Computed values

Task: estimate the rVV10 result for trigonal PbGeSe3 (No. 156) (+1.5% (0001) biaxial strain).
Answer: out-of-plane strain normal to (0001) -1.748 %

Q: What does PET-MAD-S 1.6 (machine-learned potential) give for CuAu-I ordered In0.5Ga0.5As (No. 115)?
A: The V/N is 25.6 Å³/atom.